Simulation summary

When Mg2SO [Cmmm, #65] (shear strain of +3.6% between the [010] and [100] directions) is calculated with PBEsol, the lowest optical phonon at the zone centre (negative if imaginary) is 53.76 cm⁻¹, the mean electronic relative permittivity is 3.770 and the long-wavelength refractive index (mean over directions) is 1.942.